HfTi3O8 [C2/m, No. 12], +2.4% shear strain between [001] and [010] | DFT (PBE) | hole eff. mass (directional harmonic avg.) 2.908 mₑ | E_strained − E_unstrained 2.239 meV per atom | τ_shear 2.674 GPa
Hf3Zr2N5 [R-3m, No. 166] | r2SCAN meta-GGA | density of states N(E) averaged over approximately E_F ± 0.2 eV 0.321 states/eV per atom
Pt4GeSi [P-6m2, No. 187] | WC | density of states N(E) averaged over approximately E_F ± 0.2 eV 0.422 states/eV per atom
PtAgCuAl [Pmmm, No. 47], -1% uniaxial strain along [010] | TPSS | density of states N(E) averaged over approximately E_F ± 0.2 eV 0.372 states/eV per atom | ⟨v_F⟩ 7.215 10⁵ m/s
TiGeSi2O8 [Immm, No. 71] | r2SCAN meta-GGA | calculated min. direct gap 2.143 eV
Sn2Ge2SeTe3 [Pm, No. 6], -0.5% biaxial strain in the (001) plane | GW (G0W0 from PBE) | calculated E_g 0.42 eV
fcc platinum | TPSS | density of states N(E) averaged over approximately E_F ± 0.2 eV 1.808 states/eV per atom | ⟨v_F⟩ 4.236 10⁵ m/s
PbSiP2 [R3m, No. 160] | rVV10 | formation energy 0.07 eV/atom
Cu2ZnSnO4 [P4mm, No. 99], at 1.5 GPa | r²SCAN+D3(BJ) | cell parameter a 3.814 angstrom | unit cell dimension c 7.363 angstrom | density 5.817 g cm⁻³ | mean nearest-neighbour distance 1.971 angstrom | d_min(Cu–first shell) 1.928 angstrom | distance from Cu to its farthest first-shell neighbor 1.939 angstrom
KBiTi2O6 [Pmm2, No. 25] | r2SCAN meta-GGA (remark: doubtful) | hole eff. mass (directional harmonic avg.) 1.413 mₑ
Co2Cu [P-3m1, No. 164], -1.5% biaxial strain in the (0001) plane | DFT (PBEsol) | net magnetization 1.04 μB per atom
SnSi2O6 [C2, No. 5], -3% uniaxial strain along [100] | DFT (PBEsol) | lowest Γ-point phonon frequency excluding acoustic modes (imaginary reported as negative) 113.5 cm^-1
SnGe3Si2N8 [Pm, No. 6], +1% biaxial strain in the (001) plane | DFT-LDA | m_e* 0.32 mₑ
SnPb3Ge4 [Pmm2] | MACE-MPA-0 (machine-learned potential) | Hill-averaged shear modulus G_H 12.68 GPa | isotropic Young's modulus in the Voigt–Reuss–Hill (VRH) scheme 33.66 GPa
wurtzite copper iodide, +1.6% uniaxial strain along [0001] | DFT (PBE) | cell parameter a 4.271 angstrom | unit cell dimension c 7.171 angstrom | density 5.584 g cm⁻³ | mean nearest-neighbour distance 2.639 angstrom | d_min(I–first shell) 2.639 angstrom | distance from I to its farthest first-shell neighbor 2.646 angstrom; vs measured: unstrained CuI (marshite, F-43m): density 5.59 g/cm³; unstrained CuI (β (wurtzite), P63mc): a = 4.31 Å (high-temperature phase, stable 402-440 C, high-temperature X-ray diffraction)
gamma′-Fe4C, +0.8% uniaxial strain along [110] | AM05 | density of states N(E) averaged over approximately E_F ± 0.2 eV 1.026 states/eV per atom | spin polarization near E_F -74.81 % | highest spin moment of any atom 3.036 μB
ZnAl [Cm, No. 8], -0.5% biaxial strain in the (001) plane | DFT (PBE) | mean atomic volume 15.8 Å3/atom
CuNi3In2 [P-6m2, No. 187], -1% biaxial strain in the (0001) plane | DFT (PBEsol) | mean atomic volume 15.2 Å3/atom
SrTiO3 [P4mm], on the lattice of BaTiO3 | GW (G0W0 from LDA) | calculated E_g 3.54 eV; vs measured: SrTiO3 (perovskite): band gap 3.2 eV (n-type anode, band-gap light photon energy)
W2ReS3Se3, ultrathin sheet | DFT (PBE) | calculated E_g 0.00 eV
HfS2 [Pca21] | DFT-LDA | m_e* 0.79 mₑ
Ba2SbNbS6 [P-3m1] | HSE06 hybrid DFT (remark: doubtful: the step to a band edge, which was taken from another method's bands, may not hold here) | calculated min. direct gap 0.730 eV
molybdenum diselenide (MoSe2), ultrathin sheet, -1.2% uniaxial strain in its plane, at right angles to a shortest lattice vector | DFT (PBE) | hole eff. mass (directional harmonic avg.) 0.648 mₑ | E_strained − E_unstrained 1.437 meV per atom | in-plane uniaxial stress (+ tensile, − compressive) -1.284 N/m
R8 germanium [R-3, No. 148] | DFT (PBE) | density of states N(E) averaged over approximately E_F ± 0.2 eV 0.117 states/eV per atom
Cd2CrO4 [I4/mmm], at 15 GPa | DFT (PBEsol) | density of states N(E) averaged over approximately E_F ± 0.2 eV 0.290 states/eV per atom | spin polarization near E_F 80.22 % | highest spin moment of any atom 1.343 μB
AgHgSbS3 [Cc, No. 9] | mBJ | hole eff. mass (directional harmonic avg.) 0.903 mₑ
BSbO4 [P3121, No. 152] | SevenNet-0 (machine-learned potential) | formation energy -1.65 eV/atom
Mg2Zn3CdO6 [Cm], -3% uniaxial strain along [010] | DFT (PBEsol) | distance from Cd to its farthest first-shell neighbor 2.168 angstrom | mean strain normal to the load axis 1.053 %
MgCdW2O6 [Pmn21, No. 31], -1.2% biaxial strain in the (010) plane | PET-OMAD-S (machine-learned potential) | mean atomic volume 10.7 Å3/atom
cubic barium stannate | DFT (PBE) | compression modulus 134 GPa; vs measured: bulk modulus 146 GPa (cubic, ceramic)
Sn2SbTaO6 [Pmm2, No. 25] | DFT (PBE) (remark: doubtful: it includes the strain energy of another functional's geometry) | formation energy -1.47 eV/atom
In5AlP4As2 [Cm] | HSE06@PBE | calculated E_g 1.21 eV